Formula; Case; Method; Remark; Result
Cl-covered RuAl(110) at a coverage of 8.0 Cl atoms/nm², starting from the clean surface; removal of one surface atom as RuCl4(g), 1.00 nm² cell; rev-vdW-DF2//r²SCAN+rVV10; "not checked against measurements; an upper bound; r2SCAN+rVV10's magnetism here may be an artefact"; E_removal (easiest site found, any ligands from the surface) 7.47 eV
monoclinic HfO2; B-on-Hf substitution, charge -1, C1 symmetry, local vibrational mode: the 3rd highest of 3, mostly of atoms other than the defect's B; r²SCAN; -; "fractional contribution to the kinetic energy of the mode from one oxygen atom located 1.40 Å from the defect boron 0.38; fractional contribution to the kinetic energy of the mode from one oxygen atom located 1.38 Å from the defect boron 0.31; fractional contribution to the kinetic energy of the mode from one oxygen atom located 1.36 Å from the defect boron 0.27; fractional contribution of the defect's boron atom to the kinetic energy of the mode 0.03"